Computed values

According to r²SCAN, monoclinic Mg₂Si₃O₈ (space group C2/m) has a magnetic moment of 0.00 μB/atom. At the HSE level, monoclinic LiAgGa₂O₄ (lithium silver gallium oxide) (space group Pc) shows a cell volume per atom of 12.4 Å^3/atom. According to HSE06+D3, orthorhombic ordered CsAgTe₀.₅S₀.₅ (space group Pmma) has a calculated E_gap of 1.81 eV. At the r²SCAN+rVV10 level, rhombohedral ordered CdTe₀.₂₅S₀.₇₅ (space group R3m) shows a G-modulus of 15 GPa and a Young modulus of 42 GPa.